Calculations on Sm3NiAlS7 in P63 with r2SCAN yield an abs(C_Q) for Al of 0.604 MHz and a highest NQR transition frequency for Al of 0.181 MHz.